{"formula": "orthorhombic intermetallic TiMnGa₂", "sg": "#65", "case": "+2.25% biaxial strain parallel to (001)", "xc": "DFT (LDA)", "magnetic moment [μB/atom]": 0.55}
{"formula": "orthorhombic FeNiB (iron nickel boride)", "sg": "#46", "case": "at a pressure of 16 GPa", "xc": "DFT-PBEsol", "magnetic moment [μB/atom]": 0.62}
{"formula": "tetragonal SrCaFe₂O₆ (strontium calcium iron oxide)", "sg": "#123", "case": "+3% equibiaxial strain in (100), other strain components zero", "xc": "DFT-PBE", "magnetic moment [μB/atom]": 0.73}
{"formula": "tetragonal VMoN₂ (vanadium molybdenum nitride)", "sg": "#123", "case": "at a pressure of 6 GPa", "xc": "revTPSS", "remark": "doubtful", "magnetic moment [μB/atom]": 0.13}
{"formula": "rutile vanadium(IV) oxide", "case": "+1.6% biaxial strain parallel to (001)", "xc": "DFT-PBEsol", "magnetic moment [μB/atom]": 0.32}
{"formula": "orthorhombic chromium orthovanadate", "xc": "PBE+U", "magnetic moment [μB/atom]": 0.50}
{"formula": "trigonal MgNi₂O₃ (magnesium nickel oxide)", "sg": "#164", "case": "-3% biaxial strain parallel to (0001)", "xc": "WC", "magnetic moment [μB/atom]": 0.67}
{"formula": "hexagonal Re₃TaS₆Te₂", "sg": "#187", "xc": "PBE+D3(BJ)", "magnetic moment [μB/atom]": 0.07}
{"formula": "tetragonal intermetallic Fe₂CoNi", "sg": "#123", "case": "+1% equibiaxial strain in (001), other strain components zero", "xc": "DFT-r2SCAN", "magnetic moment [μB/atom]": 2.22}
{"formula": "tetragonal Sr₂RuSnO₆ (strontium ruthenium tin oxide)", "sg": "#127", "xc": "DFT (LDA)", "magnetic moment [μB/atom]": 0.09}
{"formula": "tetragonal Sr₂TiRuO₆ (strontium titanium ruthenium oxide)", "sg": "#123", "case": "at a pressure of 2 GPa", "xc": "DFT-PBEsol", "remark": "doubtful", "magnetic moment [μB/atom]": 0.06}
{"formula": "cubic intermetallic NbNi₃", "sg": "#221", "xc": "SCAN", "magnetic moment [μB/atom]": 0.24}
{"formula": "hcp cobalt metal", "case": "+2% strain along the [0001] axis, no transverse cell relaxation", "xc": "DFT-PBE", "magnetic moment [μB/atom]": 1.61, "experiment": "unstrained Co (hcp, P63/mmc): saturation moment per atom = 1.715 μB (0 K)"}
{"formula": "hexagonal chromium monoarsenide", "sg": "#194", "xc": "DFT-r2SCAN", "magnetic moment [μB/atom]": 1.48, "experiment": "CrAs (zincblende, F-43m): saturation moment per atom = 1.5 μB (film, 300 K, epitaxial on GaAs(001), field in plane, SQUID magnetometry)"}
{"formula": "Ta4Mo2RuCo", "sg": "R-3m", "case": "+2% biaxial strain in the (0001) plane", "xc": "DFT-PBEsol", "magnetic moment [μB/atom]": 0.14}
{"formula": "MoSe2", "sg": "Pa-3", "case": "at 3 GPa", "xc": "WC", "magnetic moment [μB/atom]": 0.57}
{"formula": "rhombohedral Ca₃CdCrO₆ (calcium cadmium chromium oxide)", "sg": "#167", "xc": "DFT-r2SCAN", "magnetic moment [μB/atom]": 0.00}
{"formula": "LiFeF4", "sg": "I41/amd", "xc": "PBE0", "remark": "not the ground state", "magnetic moment [μB/atom]": 0.83}
{"formula": "monoclinic MoLiP₂O₈", "sg": "#14", "case": "-4.5% strain along the [100] axis, no transverse cell relaxation", "xc": "DFT (LDA)", "magnetic moment [μB/atom]": 0.08}
{"formula": "tetragonal neodymium copper oxide", "sg": "#139", "xc": "DFT-PBE", "magnetic moment [μB/atom]": 0.81}
{"formula": "NiCuAl", "sg": "F-43m", "case": "on the lattice of PtCuAl", "xc": "DFT-PBEsol", "magnetic moment [μB/atom]": 0.00}
{"formula": "monoclinic intermetallic IrRhCo₂", "sg": "#8", "xc": "optB88-vdW", "magnetic moment [μB/atom]": 0.56}
{"formula": "orthorhombic Rb₂Li₃CoO₄ (rubidium lithium cobalt oxide)", "sg": "#72", "xc": "PBE+U", "magnetic moment [μB/atom]": 0.00}
{"formula": "orthorhombic TaV₃O₈ (tantalum vanadium oxide)", "sg": "#65", "case": "-1.6% biaxial strain parallel to (100)", "xc": "DFT-PBEsol", "magnetic moment [μB/atom]": 0.33}
{"formula": "trigonal ReMo₃S₅Se₃", "sg": "#156", "case": "+1.6% biaxial strain parallel to (0001)", "xc": "DFT-HSE06", "remark": "doubtful: the k-mesh, or the interpolation on it, may be too coarse", "magnetic moment [μB/atom]": 0.06}
{"formula": "cubic cobalt monogermanide", "sg": "#221", "xc": "DFT-PBEsol", "magnetic moment [μB/atom]": 0.34}
{"formula": "tetragonal PbFeO₂ (lead iron oxide)", "sg": "#123", "xc": "DFT-r2SCAN", "magnetic moment [μB/atom]": 0.97}
{"formula": "tetragonal V₂SiN", "sg": "#123", "xc": "DFT-PBEsol", "remark": "not the ground state", "magnetic moment [μB/atom]": 0.04}
{"formula": "hexagonal Mo₂VReS₈ (molybdenum vanadium rhenium sulfide)", "sg": "#187", "xc": "PBE+D3(BJ)", "magnetic moment [μB/atom]": 0.10}
{"formula": "rhombohedral Na₅Mn₄FeO₁₀ (sodium manganese iron oxide)", "sg": "#166", "xc": "DFT-r2SCAN", "magnetic moment [μB/atom]": 1.05}
{"formula": "orthorhombic Cd₂MnO₄ (cadmium manganese oxide)", "sg": "#69", "case": "at a pressure of 5 GPa", "xc": "DFT-r2SCAN", "magnetic moment [μB/atom]": 0.00}
{"formula": "MnCoPt6", "sg": "P4/mmm", "xc": "revTPSS", "magnetic moment [μB/atom]": 0.92}